GGA-PBEsol run on AuCu2Li [I-4m2], on the lattice of AuCu2Mg finished: density of states N(E) averaged over approximately EF ± 0.2 eV = 0.283 states/eV per atom, mean Fermi velocity ⟨vF⟩ = 9.385 10⁵ m/s
GGA-PBEsol run on Re1 V4 [I4/m, no. 87], fixed Ta4Re cell finished: density of states N(E) averaged over approximately EF ± 0.2 eV = 1.490 states/eV per atom
r²SCAN run on Fe5Co2Pt [R3m], +4.5% biaxial strain in the (0001) plane, other dimensions held finished: density of states N(E) averaged over approximately EF ± 0.2 eV = 0.579 states/eV per atom, spin polarization near EF = -49.81 %, largest on-site spin moment = 3.182 Bohr magnetons, strain-induced change in total energy = 63.44 meV atom⁻¹, average of the two in-plane principal stresses (tension taken as positive) = 16.68 GPa
DFT-LDA run on Al4 Ge1 Ni5 [P4/mmm, no. 123] finished: density of states N(E) averaged over approximately EF ± 0.2 eV = 0.382 states/eV per atom
GGA-PBEsol run on Ge1 Li3 [Fm-3m, no. 225] finished: density of states N(E) averaged over approximately EF ± 0.2 eV = 0.326 states/eV per atom, mean Fermi velocity ⟨vF⟩ = 7.668 10⁵ m/s
r²SCAN run on Fe2 Ir1 Pt3 Rh3 [Cm, no. 8], biaxially strained by +1.5% in the (010) plane, cell otherwise fixed (remark: not the ground state) finished: density of states N(E) averaged over approximately EF ± 0.2 eV = 1.060 states/eV per atom, spin polarization near EF = -2.56 %, largest on-site spin moment = 3.354 Bohr magnetons
r²SCAN run on Co1 Rh2 Ru2 [R3m, no. 160] finished: density of states N(E) averaged over approximately EF ± 0.2 eV = 1.045 states/eV per atom, spin polarization near EF = -15.76 %, largest on-site spin moment = 2.006 Bohr magnetons
DFT-LDA run on CaRh3Ge2 [P6/mmm], -3% uniaxial strain along [0001] (remark: doubtful: the k-mesh, or the interpolation on it, may be too coarse) finished: density of states N(E) averaged over approximately EF ± 0.2 eV = 0.320 states/eV per atom
r²SCAN run on Al4 Gd1 In2 Y1 [P4/mmm, no. 123] finished: density of states N(E) averaged over approximately EF ± 0.2 eV = 0.379 states/eV per atom, spin polarization near EF = -10.02 %, VRH shear modulus G = 56.97 GPa, modulus of elasticity (Hill average) = 135.0 GPa, c11 = 145.3 GPa, c12 = 38.06 GPa
r²SCAN-L run on S2 Se2 Sn1 V1 [P-3m1, no. 164] finished: density of states N(E) averaged over approximately EF ± 0.2 eV = 0.291 states/eV per atom, spin polarization near EF = 84.48 %, largest on-site spin moment = 1.293 Bohr magnetons
GGA-PBEsol run on Ir2 Np1 Si2 [P4/nmm, no. 129] (remark: not the ground state) finished: density of states N(E) averaged over approximately EF ± 0.2 eV = 1.864 states/eV per atom, spin polarization near EF = 74.59 %, largest on-site spin moment = 3.306 Bohr magnetons
DFT-LDA run on Ba1 Ga2 Ir1 Pt1 [I-4m2, no. 119] finished: density of states N(E) averaged over approximately EF ± 0.2 eV = 0.392 states/eV per atom